Simulation summary

With r2SCAN meta-GGA, we obtain for SnZnCu2Se3S [P1] a ΔE_f of -0.50 eV atom⁻¹.

Calculations on VMoO5 (vanadyl molybdate) [Cm] with r2SCAN+U yield a ΔE_f of -2.10 eV atom⁻¹.

With r2SCAN meta-GGA, we obtain for Sr3ZnON2 [P4/mmm] a ΔE_f of -1.36 eV atom⁻¹.

With r2SCAN+rVV10, we obtain for SnHgAg2Te2Se2 [C2] a ΔE_f of -0.20 eV atom⁻¹.

Calculations on HfS2 (hafnium disulfide) [R-3m] with r2SCAN+rVV10 yield a ΔE_f of -1.80 eV atom⁻¹.

With r2SCAN meta-GGA, we obtain for Ca2NH (calcium nitride hydride) [Fd-3m] a ΔE_f of -0.94 eV atom⁻¹.

With r2SCAN meta-GGA, we obtain for Ti3GeN2 [P6_3/mmc] a ΔE_f of -1.50 eV atom⁻¹.

With r2SCAN+rVV10, we obtain for SnHg2SiAs4 [I-4] a ΔE_f of -0.04 eV atom⁻¹.

Calculations on Ag2Sr5O8 [I4/mmm] with r2SCAN meta-GGA yield a ΔE_f of -2.12 eV atom⁻¹.

With r2SCAN+rVV10, we obtain for Ni3Cs2S4 [P6_3/mmc] a ΔE_f of -0.91 eV atom⁻¹.

Calculations on IrU2C2 [I4/mmm] with r2SCAN meta-GGA yield a ΔE_f of -0.46 eV atom⁻¹.

With r2SCAN+rVV10, we obtain for KCeS2 [R-3m] a ΔE_f of -2.14 eV atom⁻¹.

Calculations on CuLaSeS [P2_1/c] with r2SCAN meta-GGA yield a ΔE_f of -1.64 eV atom⁻¹.

With r2SCAN meta-GGA, we obtain for CoSr3N3 [P6_3/m] a ΔE_f of -0.70 eV atom⁻¹.

Calculations on NbSbO4 [Pna2_1] with r2SCAN meta-GGA yield a ΔE_f of -2.30 eV atom⁻¹.

Calculations on AlNdH6 [R-3m] with r2SCAN meta-GGA yield a ΔE_f of -0.38 eV atom⁻¹.

With r2SCAN+rVV10, we obtain for NbS2Br2 [C2/m] a ΔE_f of -1.01 eV atom⁻¹.

With r2SCAN+U, we obtain for Fe4O5 [Cmcm] a ΔE_f of -1.54 eV atom⁻¹.

With r2SCAN meta-GGA, we obtain for La2Ba2O5 [Pnma] a ΔE_f of -3.21 eV atom⁻¹.

Calculations on MnGe2O6 [P42/mnm] with r2SCAN+U yield a ΔE_f of -1.89 eV atom⁻¹.

With r2SCAN meta-GGA, we obtain for RbScSe2O6 [P6_3mc] a ΔE_f of -1.89 eV atom⁻¹.

With r2SCAN+rVV10, we obtain for ordered Cd0.5Zn0.5Se [P3m1] a ΔE_f of -0.75 eV atom⁻¹.

With r2SCAN+U, we obtain for Cr3(P2O7)2 [P-1] a ΔE_f of -2.43 eV atom⁻¹.

With r2SCAN meta-GGA, we obtain for HoOCl (holmium oxychloride) [P4/nmm] a ΔE_f of -3.47 eV atom⁻¹. In the lab, it shows a formation enthalpy of -991 kJ/mol, or -3.42 eV/atom (298 K).